Relaxed structures from a DFT study of Be on Al's site at the threading mixed (a+c) dislocation in AlN (P63mc)

They can include metastable forms and reference structures, such as a clean host or a free molecule. Learned potentials proposed many of the starting structures, and made any amorphous part.

The defect in the dipole's cell (Al335BeN336, charge +1), relaxed in r2SCAN:
672
Lattice="18.421 -18.8895 1.8583 18.7425 18.8895 -2.6399 0 0 9.9566" pbc="T T T"
N 21.319 8.982 -1.517
N 16.705 11.744 -1.477
N 22.893 11.656 -1.544
Al 27.513 7.226 -1.369
N 19.829 11.698 -1.429
N 15.29 14.505 -1.379
Al 25.945 9.855 -1.254
N 18.455 14.421 -1.262
N 21.547 14.377 -1.29
Al 13.501 9.942 -1.145
Al 26.094 4.597 -0.983
Al 15.115 7.203 -0.995
Al 24.445 7.214 -1.048
Al 22.877 9.875 -0.99
Al 24.46 12.522 -1.018
N 20.373 17.098 -0.993
N 17.287 17.153 -0.99
Al 18.265 7.214 -0.877
Al 21.374 7.203 -0.895
Al 16.656 9.921 -0.941
Al 19.788 9.897 -0.889
Al 15.138 12.655 -0.941
Al 16.842 4.515 -0.79
Al 19.969 4.519 -0.754
Al 23.055 4.521 -0.814
Al 18.296 12.601 -0.803
Al 21.402 12.571 -0.826
Al 34.479 0.987 -0.683
Al 31.402 1.261 -0.65
Al 27.902 2.019 -0.711
Al 18.687 1.819 -0.567
Al 21.775 1.819 -0.58
Al 24.855 1.851 -0.636
Al 16.942 15.331 -0.62
Al 20.057 15.284 -0.591
Al 29.585 -0.501 -0.511
Al 23.594 -0.88 -0.36
Al 26.666 -0.804 -0.362
N 31.853 4.72 -0.362
Al 18.889 18.008 -0.298
Al 25.462 -3.567 -0.09
Al 9.436 0.456 -0.078
Al 33.381 3.712 -0.136
N 30.394 -4.281 -0.002
Al 6.542 0.779 0.044
Al 3.483 0.867 0.045
N 7.087 4.416 -0.023
Al 28.653 -3.466 0.137
Al 27.194 -6.247 0.199
Al 13.18 -3.68 0.233
N 8.835 7.102 0.304
Al 5.42 3.538 0.375
Be 30.727 3.977 0.48
N 10.373 4.271 0.48
N 27.472 7.225 0.511
N 10.41 9.921 0.467
Al 30.361 -6.131 0.559
N 8.716 -4.667 0.632
Al 8.614 3.435 0.595
N 25.908 9.873 0.631
Al 11.769 -6.368 0.711
N 29.19 4.557 0.722
Al 7.192 6.208 0.696
N 11.968 7.117 0.659
N 7.176 -7.282 0.799
N 24.437 7.206 0.841
N 13.524 9.946 0.772
N 32.619 -1.595 0.887
N 26.094 4.561 0.894
N 15.132 7.192 0.918
N 22.858 9.885 0.902
N 24.413 12.557 0.869
Al 10.264 -9.014 0.992
Al 10.271 -3.871 0.998
N 13.684 4.41 0.969
Al 10.363 6.124 1.045
Al 29.063 6.46 0.976
N 18.277 7.208 1.027
N 21.378 7.199 1.001
N 16.667 9.925 0.966
N 19.783 9.904 1.011
N 15.155 12.673 0.969
Al 32.215 -3.421 1.082
N 16.864 4.494 1.118
N 19.989 4.505 1.147
N 23.068 4.507 1.08
Al 27.48 9.008 1.062
N 18.284 12.62 1.1
N 21.372 12.595 1.07
Al 8.745 -6.412 1.208
N 5.815 -4.578 1.163
N 34.495 1.031 1.221
N 27.924 1.933 1.16
Al 11.94 8.972 1.203
N 31.437 1.348 1.253
N 12.503 1.609 1.329
N 15.612 1.761 1.319
N 18.712 1.8 1.336
N 21.802 1.803 1.321
N 24.884 1.827 1.266
N 20.008 15.319 1.31
N 16.902 15.357 1.285
N 29.55 -0.537 1.362
Al 13.56 6.258 1.423
Al 25.999 6.349 1.366
Al 24.413 8.987 1.393
Al 13.52 11.782 1.366
N 7.785 -1.968 1.492
N 20.533 -0.908 1.546
N 23.615 -0.899 1.54
N 26.67 -0.842 1.533
Al 12.166 3.438 1.544
Al 27.6 3.688 1.491
Al 15.079 9.022 1.464
Al 22.908 11.654 1.544
N 4.713 -1.837 1.593
N 11.314 -1.335 1.628
N 14.354 -0.996 1.636
N 17.446 -0.919 1.575
Al 34.249 -0.807 1.575
Al 16.72 6.314 1.605
Al 19.846 6.312 1.648
Al 22.938 6.308 1.57
Al 18.224 9.013 1.587
Al 21.335 8.991 1.565
Al 16.692 11.726 1.593
Al 19.826 11.688 1.649
N 18.838 18.05 1.6
N 22.308 -14.388 1.696
N 19.184 -14.34 1.701
Al 7.377 -3.749 1.724
N 22.353 -3.618 1.747
Al 15.328 3.582 1.723
Al 24.627 3.635 1.686
N 33.323 3.783 1.736
Al 15.259 14.455 1.682
N 16.115 -14.272 1.833
N 19.251 -3.614 1.76
N 25.486 -3.594 1.819
Al 31.316 -0.529 1.755
N 9.41 0.486 1.785
Al 18.46 3.613 1.787
Al 21.56 3.612 1.774
Al 18.434 14.392 1.812
Al 21.533 14.357 1.793
Al 18.826 -17.98 1.918
N 20.923 -11.687 1.858
N 24.075 -11.735 1.925
N 17.825 -11.645 1.946
N 19.428 -8.992 1.949
N 22.549 -9.02 1.932
N 20.943 -6.317 1.878
N 24.07 -6.321 1.924
N 16.179 -3.633 1.864
N 6.551 0.817 1.934
N 3.5 0.896 1.943
Al 26.471 0.976 1.921
Al 29.581 1.363 1.861
N 17.846 -6.307 1.957
Al 4.383 -3.646 1.972
N 28.671 -3.471 2.035
Al 14.131 0.834 2.012
Al 17.203 0.898 1.998
Al 20.289 0.906 1.99
Al 23.378 0.916 1.964
Al 33.046 1.975 1.988
N 30.135 3.984 1.975
N 16.343 -8.975 2.115
N 25.696 -9.025 2.061
N 27.222 -6.258 2.11
N 13.154 -3.758 2.101
Al 17.268 17.114 2.081
Al 20.349 17.071 2.082
Al 20.715 -15.297 2.191
N 14.76 -11.593 2.202
N 14.781 -6.338 2.181
Al 19.024 -1.803 2.216
Al 22.108 -1.802 2.199
Al 25.197 -1.771 2.218
Al 28.292 -1.634 2.218
Al 11.171 0.523 2.173
Al 17.638 -15.258 2.254
Al 15.951 -1.823 2.285
Al 9.477 -1.478 2.326
Al 6.332 -1.018 2.269
Al 3.229 -0.926 2.319
N 5.439 3.574 2.283
Al 19.365 -12.582 2.428
Al 22.467 -12.617 2.412
N 13.27 -8.965 2.443
Al 20.821 -4.508 2.383
Al 23.941 -4.5 2.413
Al 12.898 -1.967 2.393
Al 20.982 -9.903 2.502
Al 19.408 -7.199 2.52
Al 22.51 -7.212 2.497
N 30.409 -6.131 2.481
Al 17.746 -4.504 2.454
N 8.624 3.437 2.484
Al 16.307 -12.534 2.597
Al 17.9 -9.878 2.601
Al 24.105 -9.93 2.554
Al 25.652 -7.196 2.609
N 11.717 -6.341 2.589
Al 27.121 -4.415 2.567
Al 8.184 1.595 2.641
Al 5.101 1.743 2.642
Al 2.018 1.8 2.637
Al 31.872 4.665 2.592
N 7.22 6.227 2.606
N 11.723 -11.579 2.668
Al 16.349 -7.198 2.685
Al 14.722 -4.546 2.652
Al 27.248 -9.946 2.755
N 10.143 -3.663 2.77
N 28.968 6.407 2.836
Al 14.846 -9.844 2.862
N 10.208 -8.992 2.872
Al 28.803 -7.12 2.873
N 27.427 8.986 2.947
Al 13.302 -12.447 2.997
Al 13.301 -7.197 3.008
N 32.165 -3.43 2.966
Al 7.092 4.376 3.04
N 10.419 6.127 2.968
N 8.688 -6.362 3.086
Al 11.704 -4.55 3.103
Al 30.432 -4.3 3.08
N 11.975 8.963 3.12
Al 11.798 -9.83 3.27
N 27.536 3.689 3.329
N 13.588 6.243 3.334
N 25.948 6.317 3.253
N 24.377 8.969 3.282
N 13.545 11.793 3.283
N 12.146 3.45 3.436
Al 8.807 7.089 3.365
N 15.097 9.02 3.375
N 22.891 11.658 3.434
Al 10.264 -7.239 3.458
N 34.205 -0.769 3.469
Al 29.056 4.685 3.506
N 16.717 6.301 3.51
N 19.824 6.295 3.549
N 22.901 6.282 3.465
N 18.223 9.013 3.491
N 21.317 8.983 3.461
Al 10.382 9.913 3.528
N 16.704 11.746 3.502
N 19.827 11.7 3.549
N 7.277 -3.665 3.591
N 31.271 -0.541 3.629
N 15.308 3.562 3.63
N 24.573 3.6 3.58
Al 10.425 4.3 3.568
Al 27.488 7.264 3.633
N 15.288 14.511 3.6
N 18.428 3.588 3.691
N 21.518 3.581 3.674
Al 11.951 7.127 3.719
Al 25.937 9.865 3.728
N 18.454 14.423 3.717
N 21.546 14.378 3.689
N 18.841 -17.948 3.82
Al 8.832 -4.621 3.751
N 26.457 0.963 3.825
N 29.586 1.439 3.781
Al 13.5 9.943 3.833
Al 7.221 -7.257 3.895
N 4.317 -3.602 3.864
N 14.105 0.8 3.908
N 17.17 0.865 3.898
N 20.251 0.873 3.891
N 23.342 0.882 3.866
N 33.025 2.024 3.861
Al 24.437 7.216 3.93
Al 32.62 -1.668 3.961
N 11.153 0.553 4.048
Al 13.66 4.453 4.029
Al 26.072 4.59 4.008
Al 15.115 7.204 3.983
Al 16.655 9.922 4.037
Al 22.874 9.877 3.989
Al 24.457 12.526 3.961
Al 15.136 12.659 4.037
N 20.371 17.099 3.985
N 17.283 17.159 3.986
N 20.726 -15.269 4.094
N 18.985 -1.835 4.116
N 22.074 -1.832 4.101
N 25.172 -1.798 4.12
N 28.26 -1.662 4.11
Al 18.263 7.215 4.101
Al 21.371 7.204 4.084
Al 19.786 9.898 4.09
N 17.629 -15.225 4.152
N 15.91 -1.862 4.181
N 9.421 -1.379 4.229
N 6.274 -0.965 4.172
N 3.172 -0.88 4.22
Al 16.841 4.515 4.188
Al 19.965 4.519 4.224
Al 23.042 4.523 4.168
Al 18.295 12.603 4.176
Al 21.401 12.572 4.152
N 19.359 -12.563 4.325
N 22.478 -12.594 4.315
Al 5.827 -4.597 4.259
N 17.703 -4.533 4.348
N 20.793 -4.529 4.284
N 23.929 -4.518 4.321
N 12.88 -2.022 4.272
Al 34.489 0.969 4.306
Al 31.431 1.215 4.286
Al 24.856 1.851 4.341
Al 27.907 2.054 4.258
N 20.975 -9.895 4.403
N 19.383 -7.208 4.417
N 22.502 -7.218 4.401
Al 12.504 1.675 4.399
Al 15.595 1.792 4.394
Al 18.687 1.819 4.411
Al 21.776 1.818 4.398
Al 16.941 15.336 4.359
Al 20.057 15.285 4.388
Al 17.363 -17.042 4.54
N 16.28 -12.512 4.485
N 17.875 -9.873 4.494
N 24.116 -9.923 4.462
N 25.663 -7.204 4.523
N 14.66 -4.584 4.536
N 27.125 -4.438 4.484
Al 29.57 -0.462 4.465
N 8.133 1.656 4.533
N 1.97 1.842 4.537
N 5.058 1.789 4.542
N 31.724 4.576 4.473
N 16.304 -7.214 4.575
Al 7.732 -2.04 4.59
Al 20.51 -0.891 4.623
Al 23.592 -0.881 4.619
Al 26.662 -0.803 4.619
N 27.276 -9.953 4.672
Al 4.683 -1.868 4.67
Al 11.286 -1.212 4.722
Al 14.34 -0.953 4.711
Al 17.427 -0.895 4.652
Al 18.888 18.009 4.681
Al 19.222 -14.374 4.781
Al 22.331 -14.417 4.769
N 14.8 -9.855 4.75
N 28.836 -7.133 4.792
Al 19.237 -3.597 4.838
Al 22.332 -3.602 4.82
Al 33.355 3.695 4.752
Al 16.179 -14.308 4.933
N 13.234 -12.448 4.872
Al 20.939 -11.7 4.936
N 13.241 -7.227 4.891
Al 16.178 -3.606 4.95
Al 25.461 -3.566 4.889
Al 9.436 0.456 4.899
Al 17.86 -11.661 5.03
Al 24.071 -11.748 4.994
Al 19.44 -8.991 5.03
Al 22.544 -9.018 5.007
Al 17.853 -6.294 5.042
Al 20.936 -6.306 4.955
Al 24.052 -6.307 4.997
N 11.619 -4.629 4.973
N 30.394 -4.279 4.974
Al 6.542 0.779 5.022
Al 3.483 0.867 5.023
N 7.087 4.416 4.955
Al 25.677 -9.026 5.128
Al 28.656 -3.461 5.112
N 11.74 -9.857 5.151
Al 16.373 -8.974 5.207
Al 27.195 -6.244 5.178
Al 13.18 -3.679 5.212
Al 14.825 -11.619 5.313
N 10.204 -7.271 5.337
Al 14.805 -6.314 5.276
N 8.835 7.102 5.283
Al 5.42 3.538 5.354
N 29.016 4.627 5.359
N 10.41 9.921 5.445
Al 13.318 -8.968 5.539
Al 30.361 -6.129 5.537
N 10.373 4.271 5.459
N 27.469 7.24 5.512
N 8.716 -4.661 5.612
Al 8.614 3.435 5.573
N 11.968 7.117 5.637
N 25.909 9.875 5.613
Al 11.769 -6.363 5.69
Al 30.553 3.722 5.692
Al 7.192 6.208 5.675
N 13.523 9.947 5.75
Al 11.799 -11.577 5.796
N 7.172 -7.274 5.777
N 24.43 7.208 5.817
N 24.412 12.558 5.848
N 32.618 -1.58 5.87
N 13.684 4.41 5.947
N 26.089 4.556 5.896
Al 29.047 6.385 5.915
N 15.131 7.192 5.897
N 16.666 9.925 5.945
N 22.857 9.887 5.881
N 15.155 12.675 5.947
Al 10.256 -9.003 5.969
Al 10.271 -3.865 5.979
Al 10.363 6.124 6.023
N 18.277 7.208 6.005
N 21.376 7.199 5.98
N 19.783 9.905 5.989
N 21.371 12.596 6.049
N 5.814 -4.575 6.141
Al 32.214 -3.413 6.066
N 16.864 4.494 6.096
N 19.987 4.505 6.125
N 23.063 4.508 6.062
Al 27.483 9.012 6.05
N 18.284 12.622 6.079
Al 8.742 -6.405 6.186
N 34.474 1.038 6.213
N 31.397 1.424 6.168
N 24.882 1.827 6.239
N 27.948 1.984 6.157
Al 11.94 8.973 6.181
N 29.547 -0.509 6.338
N 12.503 1.609 6.307
N 15.612 1.761 6.298
N 18.711 1.8 6.314
N 21.802 1.802 6.299
Al 25.992 6.354 6.34
Al 13.52 11.782 6.344
N 20.008 15.32 6.289
N 16.902 15.362 6.264
N 17.313 -17 6.438
Al 13.56 6.258 6.401
Al 15.079 9.022 6.442
Al 24.412 8.988 6.37
N 7.785 -1.966 6.471
N 20.533 -0.909 6.524
N 23.616 -0.899 6.519
N 26.675 -0.832 6.512
Al 12.166 3.438 6.522
Al 27.666 3.773 6.47
Al 21.334 8.991 6.543
Al 22.908 11.655 6.523
N 4.712 -1.836 6.572
N 11.313 -1.337 6.606
N 14.353 -0.998 6.614
N 17.445 -0.92 6.553
Al 34.249 -0.8 6.565
N 33.34 3.814 6.636
Al 16.719 6.314 6.583
Al 19.845 6.312 6.627
Al 22.935 6.308 6.551
Al 18.223 9.013 6.566
Al 16.691 11.727 6.571
Al 19.825 11.688 6.628
N 18.841 18.052 6.579
N 22.308 -14.388 6.674
N 19.182 -14.343 6.678
Al 7.375 -3.746 6.703
N 19.25 -3.616 6.738
N 22.353 -3.619 6.725
Al 31.314 -0.509 6.721
Al 15.328 3.582 6.702
Al 24.626 3.633 6.662
Al 15.26 14.456 6.661
N 16.118 -14.275 6.812
N 20.921 -11.688 6.836
N 16.178 -3.635 6.843
N 25.487 -3.59 6.797
N 9.41 0.487 6.763
Al 18.459 3.613 6.766
Al 21.559 3.611 6.753
Al 18.434 14.393 6.79
Al 21.533 14.357 6.772
Al 18.828 -17.982 6.897
N 24.074 -11.735 6.903
N 17.818 -11.649 6.922
N 19.425 -8.994 6.927
N 22.548 -9.02 6.911
N 17.843 -6.312 6.937
N 20.942 -6.318 6.856
N 24.07 -6.32 6.903
N 6.55 0.818 6.912
N 3.499 0.896 6.922
Al 23.38 0.916 6.943
Al 26.476 0.993 6.887
Al 29.571 1.363 6.935
N 25.696 -9.025 7.04
Al 4.382 -3.644 6.951
N 28.673 -3.465 7.007
Al 14.131 0.833 6.99
Al 17.203 0.897 6.976
Al 20.289 0.905 6.968
Al 33.024 2.024 6.965
N 16.334 -8.989 7.097
N 27.223 -6.256 7.088
N 13.154 -3.76 7.079
Al 17.272 17.119 7.063
Al 20.35 17.072 7.061
Al 17.637 -15.262 7.236
Al 20.715 -15.297 7.169
N 14.74 -11.638 7.197
N 14.78 -6.342 7.16
Al 19.023 -1.804 7.195
Al 22.109 -1.802 7.177
Al 25.2 -1.764 7.197
Al 28.293 -1.629 7.195
Al 6.331 -1.016 7.248
Al 11.171 0.523 7.151
Al 15.95 -1.824 7.263
Al 9.475 -1.472 7.304
Al 3.228 -0.925 7.297
N 5.44 3.574 7.261
Al 19.363 -12.584 7.405
Al 22.467 -12.617 7.39
N 13.267 -8.975 7.42
Al 17.744 -4.507 7.432
Al 20.821 -4.508 7.362
Al 23.942 -4.498 7.392
Al 12.897 -1.969 7.372
Al 20.981 -9.904 7.481
Al 24.105 -9.93 7.533
Al 19.407 -7.201 7.499
Al 22.51 -7.212 7.475
N 30.409 -6.129 7.46
Al 27.123 -4.411 7.544
N 8.624 3.437 7.462
N 30.46 3.662 7.478
Al 16.308 -12.544 7.584
Al 17.897 -9.882 7.58
Al 25.652 -7.194 7.587
N 11.719 -6.345 7.568
Al 14.721 -4.55 7.63
Al 8.184 1.595 7.62
Al 5.101 1.744 7.621
Al 2.016 1.801 7.615
N 7.221 6.227 7.584
N 11.729 -11.6 7.663
Al 27.248 -9.946 7.733
Al 16.345 -7.206 7.664
Al 31.979 4.616 7.734
Al 14.833 -9.869 7.84
N 10.212 -8.998 7.849
N 10.145 -3.667 7.752
N 28.998 6.315 7.821
Al 28.803 -7.119 7.852
N 32.165 -3.425 7.948
N 10.42 6.127 7.946
N 27.441 8.966 7.933
Al 13.27 -12.545 7.957
Al 13.301 -7.206 7.986
Al 7.092 4.377 8.018
N 8.69 -6.365 8.065
Al 11.705 -4.554 8.082
Al 30.434 -4.299 8.06
N 11.975 8.962 8.098
N 25.951 6.317 8.223
Al 11.798 -9.85 8.252
N 13.588 6.243 8.312
Al 8.807 7.089 8.343
N 24.379 8.966 8.259
N 13.545 11.792 8.261
Al 10.266 -7.244 8.434
N 12.147 3.449 8.414
N 27.643 3.738 8.403
N 22.906 6.282 8.446
N 15.097 9.02 8.353
N 34.214 -0.76 8.455
Al 10.425 4.3 8.546
Al 29.251 4.586 8.482
N 16.718 6.3 8.489
N 19.826 6.294 8.527
N 18.224 9.012 8.469
Al 10.383 9.912 8.507
N 7.278 -3.666 8.569
N 31.301 -0.508 8.589
N 15.308 3.562 8.609
N 24.595 3.598 8.554
Al 8.833 -4.623 8.728
N 18.431 3.589 8.67
N 21.525 3.582 8.653
Al 11.951 7.126 8.697
N 18.837 -17.948 8.798
N 4.317 -3.601 8.843
N 23.341 0.884 8.845
N 26.441 0.965 8.787
N 29.536 1.32 8.818
Al 7.221 -7.256 8.875
Al 32.627 -1.655 8.937
N 14.105 0.799 8.886
N 17.17 0.865 8.876
N 20.251 0.874 8.869
N 33.012 2.074 8.852
N 11.153 0.553 9.026
Al 13.661 4.453 9.008
N 20.729 -15.269 9.072
N 17.641 -15.226 9.131
N 18.985 -1.835 9.094
N 22.075 -1.832 9.079
N 25.174 -1.797 9.098
N 28.26 -1.685 9.09
Al 5.827 -4.596 9.238
N 15.91 -1.863 9.16
N 9.421 -1.378 9.207
N 6.274 -0.965 9.151
N 3.173 -0.88 9.198
N 19.363 -12.562 9.302
N 22.479 -12.594 9.293
N 17.704 -4.534 9.326
N 20.793 -4.528 9.262
N 23.929 -4.517 9.299
N 12.879 -2.023 9.251
N 20.976 -9.894 9.381
N 24.116 -9.923 9.441
N 19.383 -7.208 9.395
N 22.503 -7.217 9.379
Al 12.504 1.675 9.377
Al 15.595 1.792 9.372
Al 17.358 -17.04 9.518
N 16.295 -12.512 9.468
N 17.877 -9.872 9.472
N 25.663 -7.205 9.501
N 14.66 -4.585 9.514
N 27.124 -4.443 9.462
N 8.134 1.657 9.511
N 1.97 1.843 9.514
N 5.058 1.79 9.52
N 16.304 -7.215 9.552
Al 7.733 -2.04 9.568
Al 4.683 -1.868 9.649
Al 17.428 -0.895 9.63
Al 20.51 -0.891 9.601
Al 22.333 -14.417 9.748
N 27.276 -9.954 9.65
N 14.799 -9.86 9.723
Al 11.286 -1.212 9.701
Al 14.34 -0.953 9.689
Al 19.227 -14.373 9.76
N 13.249 -12.511 9.839
N 28.836 -7.134 9.77
Al 19.237 -3.597 9.816
Al 22.332 -3.602 9.798
Al 16.185 -14.31 9.894
Al 20.941 -11.7 9.914
N 13.242 -7.234 9.87
Al 20.936 -6.305 9.934
Al 16.178 -3.607 9.928
Al 17.866 -11.659 10.011
Al 24.072 -11.748 9.972
Al 19.442 -8.989 10.008
Al 22.545 -9.017 9.985
Al 17.852 -6.294 10.019
Al 24.053 -6.307 9.975
N 11.621 -4.634 9.951
N 11.746 -9.878 10.131
Al 25.677 -9.026 10.107
Al 16.372 -8.976 10.182
Al 14.822 -11.627 10.271
N 10.207 -7.281 10.314
Al 14.804 -6.317 10.253
Al 13.319 -8.977 10.516
Al 11.812 -11.614 10.745
N 17.313 -16.994 11.414
